Calculated properties

Crystal; Space group; System; Functional; Calculated band gap [eV]
Y4Ru3In; P4/mmm, no. 123; -; LDA; 0.0
CsRb2KS2; P-4m2, no. 115; +3.6% uniaxial strain along [100]; TPSS; 2.4